Simulation summary

compound & functional & distance to the nearest Co atom at the step's foot [Å] & AIM atomic charge at the step's foot [e] & magnitude of the Hirshfeld-partitioned spin moment at the step foot [μB] \\
\hline
single Sb adatom at a close-packed step of fcc Co(100) & RPBE & 2.65 & -0.04 & 0.07 \\